Computed values

Crystal & Method & Remark & Ru-Cl bond length in the transition state (breaking bond) [Å] & Al–Cl distance in the transition state, forming bond [Å] & Magnitude of the imaginary frequency at the transition state in the rigid-slab approximation [cm^-1] & net Bader charge of the adsorbate at the transition state [e] & ΔE_ZPE‡ for the forward reaction [eV] \\
\hline
surface reaction Al(N(CH3)2)3(ads) + RuCl4(ads) → Al(N(CH3)2)3Cl(ads) + RuCl3(ads) on Al/Ru-terminated RuAl(110) & rev-vdW-DF2 & further bonds break past the saddle & 3.56 & 2.58 & 56 & -1.92 & 0.03 \\